| compound | case | theory | remark | result |
|---|---|---|---|---|
| Na–V pair (neutral atoms, isolated) | lowest state found, a positive value means V is the positive end of the dipole | scalar-relativistic r²SCAN | - | μ(R = 0.15 Å) -0.90 D; μ(R = 0.2 Å) -1.76 D; μ(R = 0.25 Å) 4.07 D; μ(R = 0.3 Å) 4.71 D; μ(R = 0.35 Å) 4.60 D; μ(R = 0.4 Å) 2.47 D |
| gaseous Ru(C5H4Me)2 | from the crystal with space group P21/c, 4 formula units per primitive cell, hypothetical packing copied from the Fe analogue | rev-vdW-DF2 | - | net dipole moment 0.55 D; smallest harmonic vibrational wavenumber ν̃_min 31 1/cm; mean Ru–C bond distance 2.184 Å |
| gaseous Ta(NEt)Br3 | - | PBE0-D3(BJ) | - | magnitude of the dipole moment 2.01 D; highest occupied molecular orbital (HOMO) energy -7.78 eV; computed frontier orbital energy gap 5.52 eV; ZPE 193.2 kJ/mol; S°_298 463 J/(mol K); strongest IR band position (harmonic) 1381 1/cm |
| gaseous Si(CH2Ph)(OMe)3 | name: (benzyl)trimethoxysilane | ωB97M-V without VV10//ωB97X-D3(BJ) | - | magnitude of the dipole moment 1.16 D |
| gaseous GeH2Me | name: dihydrido(methyl)germanium | ωB97M-V without VV10//ωB97X-D3(BJ) | - | magnitude of the dipole moment 0.80 D |
| gaseous MoOI4 | - | PBE0-D3(BJ) | - | μ_D 1.36 D; highest occupied molecular orbital energy -7.08 eV; computed HOMO-LUMO gap (E_LUMO − E_HOMO) 1.82 eV; zero-point energy 15.4 kJ/mol; absolute entropy at 298 K and standard pressure 465 J/(mol K) |
| gaseous Al(NH2)3 | - | PBE0-D3(BJ) | a structure keeps a stray imaginary mode | magnitude of the dipole moment 0.01 D; highest occupied molecular orbital (HOMO) energy -6.83 eV; computed frontier orbital energy gap 6.29 eV; ZPE 199.8 kJ/mol; S°_298 329 J/(mol K); strongest IR band position (harmonic) 884 1/cm |
| gaseous RuCl3 | - | PBE0-D3(BJ) | - | μ_D 0.60 D; highest occupied molecular orbital energy -7.97 eV; computed HOMO-LUMO gap (E_LUMO − E_HOMO) 3.34 eV; zero-point energy 9.0 kJ/mol; absolute entropy at 298 K and standard pressure 353 J/(mol K) |
| Mg–Kr pair (neutral atoms, isolated) | lowest state found, a positive value means Kr is the positive end of the dipole | scalar-relativistic r²SCAN | - | μ(R = 0.5 Å) 3.02 D; μ(R = 0.6 Å) 1.16 D; μ(R = 0.7 Å) 2.22 D; μ(R = 0.8 Å) 3.43 D; μ(R = 0.9 Å) 3.59 D; μ(R = 1 Å) 3.65 D |
| gaseous Pt(CH2)(CH3)(CO)2 | - | ωB97X-D3(BJ) | - | permanent electric dipole moment (μ) 1.41 D |
| gaseous PtMe2 | name: dimethylplatinum | ωB97M-V without VV10//ωB97X-D3(BJ) | - | magnitude of the dipole moment 0.43 D |
| gaseous IrF(CO) | name: carbonylfluoroiridium | ωB97M-V without VV10//ωB97X-D3(BJ) | - | magnitude of the dipole moment 2.17 D |
| gaseous RuH2(PF3)3 | - | ωB97X-D3(BJ) | - | permanent electric dipole moment (μ) 1.02 D |
| gaseous YCp2(OiPr) | - | PBE0-D3(BJ) | - | magnitude of the dipole moment 0.18 D; highest occupied molecular orbital (HOMO) energy -6.20 eV; computed frontier orbital energy gap 4.99 eV; ZPE 694.8 kJ/mol; S°_298 549 J/(mol K); strongest IR band position (harmonic) 792 1/cm |
| F–S pair (neutral atoms, isolated) | lowest state found, a positive value means S is the positive end of the dipole | scalar-relativistic r²SCAN | - | μ(R = 1.4 Å) -0.47 D |
| gaseous La(dmamp)3 | dmamp: 1-dimethylamino-2-methyl-2-propoxo | PBE0-D3(BJ) | - | magnitude of the dipole moment 2.64 D; highest occupied molecular orbital (HOMO) energy -6.05 eV; computed frontier orbital energy gap 5.70 eV; ZPE 1568.0 kJ/mol; S°_298 839 J/(mol K); strongest IR band position (harmonic) 1237 1/cm |